Within r2SCAN+rVV10, Rb2SrPaS4 (P2/m, monoclinic) is found to have a local magnetic moment on Pa of 0.93 Bohr magnetons.